Calculated properties

[PET-OMat-S (machine-learned potential)] Fe2Ni (space group P-3m1), +1% biaxial strain in the (0001) plane: volume per atom = 11.6 Å³/atom
[PBEsol] La2FeAlO6 (space group R-3), -4.5% uniaxial strain along [0001]: volume per atom = 10.6 Å³/atom
[PBEsol] Cd2SbNbAs4 (space group Pmm2): volume per atom = 27.6 Å³/atom
[MACE-MPA-0+D3(BJ) (machine-learned potential)] orthorhombic Ge1 O6 Zr2 (space group C222): volume per atom = 22.8 Å³/atom
[PET-OMat-S (machine-learned potential)] monoclinic Al2 Cu2 S1 Se3 (space group C2): volume per atom = 21.2 Å³/atom
[PBE] HfZrO4 (space group I41/a), -0.8% uniaxial strain along [001]: volume per atom = 11.4 Å³/atom
[PBE] monoclinic Al2 As5 Ga2 In1 (space group Cm), -2% biaxial strain in the (001) plane: volume per atom = 24.1 Å³/atom
[PBE] monoclinic Al2 Ga1 N6 Sc2 Y1 (space group C2), at 2 GPa: volume per atom = 10.8 Å³/atom